When Nb$_{2}$PdS$_{4}$Se$_{2}$ (C2/m) is calculated with r2SCAN+rVV10, the interband ε2 (3 eV) is 12 and the interband ε2 (5 eV) is 9.8.
We ran DFT (r2SCAN) on IrRuZn$_{6}$ (Pmm2) and found that its interband ε2 (3 eV) is 13 and its interband ε2 (5 eV) is 11.
We ran DFT (r2SCAN) on GdPd2Al3 (P6/mmm) and found that its interband ε2 (0.5 eV) is 78, its interband ε2 (0.75 eV) is 26, its interband ε2 (1 eV) is 13, its interband ε2 (1.25 eV) is 11, its interband ε2 (1.5 eV) is 11 and its interband ε2 (2 eV) is 12.
We ran DFT (r2SCAN) on CNi$_{2}$Si$_{2}$Y$_{2}$ (C2/m) and found that its interband ε2 (3 eV) is 12 and its interband ε2 (5 eV) is 8.7.
When MnNi5 (P-62m) is calculated with DFT (r2SCAN), the interband ε2 (3 eV) is 15 and the interband ε2 (5 eV) is 7.7.
We ran DFT (r2SCAN) on BaMn2Ge2 (I4/mmm) and found that its interband ε2 (3 eV) is 18 and its interband ε2 (5 eV) is 7.1.
When HfMg$_{2}$N$_{4}$Ta (P2/m) is calculated with DFT (r2SCAN), the interband ε2 (0.5 eV) is 1.2, the interband ε2 (0.75 eV) is 0.28, the interband ε2 (1 eV) is 0.41, the interband ε2 (1.25 eV) is 2.6, the interband ε2 (1.5 eV) is 0.79 and the interband ε2 (2 eV) is 0.15.
When PSZr (P4/nmm) is calculated with DFT (r2SCAN), the interband ε2 (3 eV) is 14 and the interband ε2 (5 eV) is 12.
We ran DFT (r2SCAN) on Sn$_{3}$Sr$_{2}$Zn (P6$_{3}$/mmc) and found that its interband ε2 (0.5 eV) is 2.9, its interband ε2 (0.75 eV) is 3.2, its interband ε2 (1 eV) is 4.7, its interband ε2 (1.25 eV) is 10, its interband ε2 (1.5 eV) is 20 and its interband ε2 (2 eV) is 30.
We ran DFT (r2SCAN) on ScHfAl6 (P4/mmm) and found that its interband ε2 (3 eV) is 21 and its interband ε2 (5 eV) is 12.
When Cu4Zn5 (I4/mmm) is calculated with DFT (r2SCAN), the interband ε2 (0.5 eV) is 31, the interband ε2 (0.75 eV) is 8.9, the interband ε2 (1 eV) is 4.0, the interband ε2 (1.25 eV) is 1.7, the interband ε2 (1.5 eV) is 1.4 and the interband ε2 (2 eV) is 13.
When AgGe$_{2}$SrZn (I$\bar{4}$m2) is calculated with DFT (r2SCAN), the interband ε2 (0.5 eV) is 8.9, the interband ε2 (0.75 eV) is 12, the interband ε2 (1 eV) is 12, the interband ε2 (1.25 eV) is 12, the interband ε2 (1.5 eV) is 21 and the interband ε2 (2 eV) is 15.
We ran DFT (r2SCAN) on GaIn$_{5}$Mg$_{2}$ (Cmcm) and found that its interband ε2 (0.5 eV) is 181, its interband ε2 (0.75 eV) is 123, its interband ε2 (1 eV) is 85, its interband ε2 (1.25 eV) is 64, its interband ε2 (1.5 eV) is 41 and its interband ε2 (2 eV) is 20.
When MgSc$_{2}$ (I4/mmm) is calculated with DFT (r2SCAN), the interband ε2 (0.5 eV) is 52, the interband ε2 (0.75 eV) is 41, the interband ε2 (1 eV) is 28, the interband ε2 (1.25 eV) is 22, the interband ε2 (1.5 eV) is 22 and the interband ε2 (2 eV) is 21.
When AgAuCu$_{2}$ (Fm$\bar{3}$m) is calculated with DFT (r2SCAN), the interband ε2 (0.5 eV) is 64, the interband ε2 (0.75 eV) is 14, the interband ε2 (1 eV) is 5.1, the interband ε2 (1.25 eV) is 2.4, the interband ε2 (1.5 eV) is 1.5 and the interband ε2 (2 eV) is 4.8.
When Ni31Si12 (P321) is calculated with DFT (r2SCAN), the interband ε2 (0.5 eV) is 97, the interband ε2 (0.75 eV) is 58, the interband ε2 (1 eV) is 41, the interband ε2 (1.25 eV) is 31, the interband ε2 (1.5 eV) is 25 and the interband ε2 (2 eV) is 16.